magnesium-doped ZrO2 in the polar Pca2_1 phase, Mg on 3.12% of cation sites with compensating V_O on 1.56% of O sites, (111) film at +2% biaxial strain, one quasi-random Zr31MgO63 cell, uniform polarization reversal with the polar and spacer layers swapping roles by HSE06 on r²SCAN+rVV10 geometries → calculated band gap (at the transition state) 5.4 eV
gas-phase dissociation GaMe(NEt2)⁺ → Ga(NEt2)⁺ + CH3 by ωB97M-V//ωB97X-D3(BJ) (remark: not checked against measurements) → dissociation energy at 0 K 2.62 eV